Calculated properties

PET-OMAD-S (machine-learned potential) predicts that cubic antiperovskite Ca3NSb has a formation enthalpy of -1.19 eV atom⁻¹. PBEsol gives InPd2Sb (P-6m2) a resistivity ρ at 300 K of 14.5 uOhm cm.